| Crystal | Space group | System | Functional | Energy of cleavage [J/m^2] |
|---|---|---|---|---|
| 2H-SnS2 | P-3m1 | sheet, 1 layer | PET-OMat-S+D3(BJ) (machine-learned potential) | 0.31 |
| ZrSSe | P3m1 | sheet, 2 layers | LDA | 0.26 |